formula	symmetry	method	result
CuGeNi₃	Cmcm	r2SCAN meta-GGA	CIELAB lightness L* 79; colour parameter a* 0.00; CIE 1976 b* coordinate 5; C* (CIELAB color) 5
Ag₃FI₂	Cmcm	r2SCAN+rVV10 shifted to the HSE06 gap	n (E ∥ a, λ = 589 nm) 2.30; real part of the refractive index for E ∥ b at 589 nm 2.39; n (E ∥ c, λ = 589 nm) 2.31
GeIrY₂	P2₁/m	r2SCAN meta-GGA	occupation n_4p per Ge atom 3.1; occupied Ge 4p band center relative to the Fermi level -2.41 eV
CrNi₂Pt₉	P4/mmm	r2SCAN meta-GGA	E_form -0.17 eV per atom
C₁₇H₁₈Br₂N₂O	C2/c	r2SCAN+rVV10	m*_DOS (electrons) 2.8 m_e; effective conduction band density of states (300 K) 1.2e+20 per cm³; energy separation between the two lowest conduction bands 0.00 eV; hole effective mass m_p* 7.0 m_e; effective hole mass for density of states calculations 9.2 m_e; effective valence band density of states (300 K) 7e+20 per cm³
Sc₂Si₂Zr	P4/mbm	r2SCAN meta-GGA	unscreened free-carrier plasma energy ħω_p 2.83 eV; lowest principal unscreened plasma frequency 2.73 eV; first (lowest) plasmon energy 16.21 eV; solar absorptivity of the opaque material 48 %; luminous transmittance of a 10 nm thick film 32 %; hyperbolic bandwidth 0.00 eV
GaPt₃V₁₂	Pmmm	r2SCAN meta-GGA	occupation n_4p per Ga atom 2.8; occupied Ga 4p band center relative to the Fermi level -3.07 eV
C7H9Br4NTi	Aea2	r2SCAN+rVV10	m*_DOS (electrons) 16 m_e; effective conduction band density of states (300 K) 1.6e+21 per cm³; energy separation between the two lowest conduction bands 0.00 eV; hole effective mass m_p* 12 m_e; effective hole mass for density of states calculations 9.8 m_e; effective valence band density of states (300 K) 7.7e+20 per cm³